According to r2SCAN, recoil-free γ-ray resonance absorption by antimony-121 in Ba2NiPt3Sb4 (No. 115) has a mean isomer shift against InSb of 0.45 mm/s. According to r2SCAN, recoil-free γ-ray resonance absorption by antimony-121 in Sc4BiSb2Se (No. 10) has a mean isomer shift against InSb of 1.45 mm/s. At the r²SCAN+rVV10 level, recoil-free γ-ray resonance absorption by antimony-121 in Ba8Sb5Cl (No. 82) shows a mean isomer shift against InSb of 1.18 mm/s. At the r²SCAN+rVV10 level, recoil-free γ-ray resonance absorption by antimony-121 in La6Sb3AsP2 (No. 12) shows a mean isomer shift against InSb of 0.98 mm/s. According to r²SCAN+rVV10, recoil-free γ-ray resonance absorption by antimony-121 in Sb16Se21S3 (No. 2) has a mean isomer shift against InSb of -5.95 mm/s. At the r2SCAN level, the 121Sb Mössbauer spectrum of V2Ag3Sb4 (P63/mmc) shows a mean isomer shift against InSb of -0.36 mm/s. According to r2SCAN, recoil-free γ-ray resonance absorption by antimony-121 in LaCoSb3 (No. 57) has a mean isomer shift against InSb of -0.24 mm/s. At the r²SCAN+rVV10 level, the 121Sb Mössbauer spectrum of GaSb2Te2Cl4 (P-1) shows a mean isomer shift against InSb of -5.00 mm/s.